First-principles data

Task: estimate the PBEsol result for cubic Ca<sub>3</sub>AsCl<sub>3</sub> (Pm-3m, No. 221).
Answer: average volume per atom 26 Å3/atom

Q: What does PET-OMat-S+D3(BJ) (machine-learned potential) give for triclinic MoRe<sub>2</sub>Se<sub>4</sub> (P1, No. 1)?
A: The average volume per atom is 21 Å3/atom.

Q: What does PBE give for orthorhombic CoCrF<sub>4</sub> (Cmmm, No. 65)?
A: The average volume per atom is 12 Å3/atom.

Task: estimate the r²SCAN+D4 result for Al3NPAs (P3m1) (-1.2% uniaxial strain along [0001]).
Answer: average volume per atom 17 Å3/atom